1. ordered Hf$_{0.5}$Zr$_{0.5}$O$_2$ (space group Pc), H$_{\mathrm{i}}$–Ta$_{\mathrm{Hf}}$ complex, polar orthorhombic phase, Hf and Zr in alternate (001) planes, charge -1, spin 1/2, about C1 symmetry, nucleus: Zr with 7 O at 2.03 to 2.27 Å, 3.42 Å from the atom with the most spin: DD-PBE0 on HSE06 geometries (remark: hardly checked against measurements for such a metal; the isotropic part lacks core polarization) b(⁹¹Zr) (axial hf coupling, A∥ = a + 2b) 0.66 MHz
2. baddeleyite (zirconia), N$_{\mathrm{O}}$–Al$_{\mathrm{Zr}}$ complex, charge +1, spin 1/2, on the O site with 3 Zr at a mean 2.09 Å, about C1 symmetry, nucleus: Zr with 6 O at 2.03 to 2.30 Å and 1 N at 2.24 Å, 2.24 Å from the atom with the most spin: DD-PBE0 on HSE06 geometries (remark: this charge is never the stable one; the isotropic part lacks core polarization) b(⁹¹Zr) (axial hf coupling, A∥ = a + 2b) 0.59 MHz